With DFT-PBEsol, we obtain for Heusler MnCo2Si (Fm-3m) (+4.5% biaxial strain in the (110) plane, other dimensions held) a softest optical mode frequency at q = 0 (negative if unstable) of 212.7 cm^-1.
Calculations on AgGeP2 (#122) with DFT-PBEsol yield a softest optical mode frequency at q = 0 (negative if unstable) of 62.42 cm^-1.
With EAM (force field), we obtain for TiNiCo5 (P4/mmm) (remark: doubtful: it relaxed to a cell whose proportions differ from the given one's by over 8%) a softest optical mode frequency at q = 0 (negative if unstable) of 112.2 cm^-1.
Calculations on Ag3NbS3Se (#160) with DFT-r2SCAN yield a softest optical mode frequency at q = 0 (negative if unstable) of 41.11 cm^-1, a direction-averaged lattice contribution to the thermal conductivity at 300 K of 2.187 W m⁻¹ K⁻¹, a lattice thermal conductivity perpendicular to the c axis at 300 K of 2.099 W m⁻¹ K⁻¹, a c-axis component of the lattice thermal conductivity tensor at 300 K of 2.362 W m⁻¹ K⁻¹ and a directionally averaged lattice thermal conductivity at 300 K without isotope scattering of 2.191 W m⁻¹ K⁻¹.
Calculations on tetragonal SiS2 (I-42d) with DFT-PBEsol yield a softest optical mode frequency at q = 0 (negative if unstable) of 114.8 cm^-1.
Calculations on LaFe2Si2 (#139) with CHGNet 0.3.0 (machine-learned potential) yield a softest optical mode frequency at q = 0 (negative if unstable) of 87.60 cm^-1.
With DFT-PBEsol, we obtain for wurtzite cadmium selenide (#186) (under biaxial strain of +1.6% in the (11-20) plane) a softest optical mode frequency at q = 0 (negative if unstable) of 32.98 cm^-1, a direction-averaged lattice contribution to the thermal conductivity at 300 K of 8.208 W m⁻¹ K⁻¹, a lattice thermal conductivity perpendicular to the c axis at 300 K of 7.885 W m⁻¹ K⁻¹, a c-axis component of the lattice thermal conductivity tensor at 300 K of 8.854 W m⁻¹ K⁻¹ and a directionally averaged lattice thermal conductivity at 300 K without isotope scattering of 8.428 W m⁻¹ K⁻¹. In the lab, CdSe (hexagonal, P63mc) shows a thermal conductivity of 6.9 W/(m K) (single crystal, along c, undoped). In the lab, unstrained CdSe (hexagonal, point group 6mm, P63mc) shows a thermal conductivity of 6.2 W/(m K) (single crystal, in the basal plane, 293 K). In the lab, unstrained CdSe (wurtzite, P63mc) shows a thermal conductivity of 6.2 W/(m K) (single crystal).
Calculations on Ru (Pm-3n) with PET-OMat-S (machine-learned potential) yield a softest optical mode frequency at q = 0 (negative if unstable) of 67.47 cm^-1.